Computed values

## Rb5TlO4 [Cmc21]
r2SCAN results
atomic volume: 24.7 Å^3/atom

## CsLaCu2Se4 [Pc]
r2SCAN+rVV10 results
atomic volume: 25.2 Å^3/atom